| formula | symmetry | method | remark | energy per atom referenced to the P4/nmm structure [meV per atom] |
|---|---|---|---|---|
| WS3 | P4/ncc | SevenNet-l3i5 (machine-learned potential) | doubtful: it includes the strain energy of another functional's geometry | -124.3 |
| ReO3-type WO3 | - | WC | - | 20.51 |